DFT results

amorphous Si3N4 with 4.3 NH2 and 4.3 NH per nm², carrying the product of N-H* + WCl5 → N-WCl4* + HCl, reaction WCl4* + H2 → WHCl3* + HCl, 1.16 nm² cell by r²SCAN+rVV10 (remark: one patch of a glass that a learned potential made; the slab has a lower form) => net Bader charge of the reacting N atom at the TS -2.02 e, net Bader charge of the reacting W atom at the TS 2.20 e, net Bader charge of the reacting Cl atom at the TS -0.64 e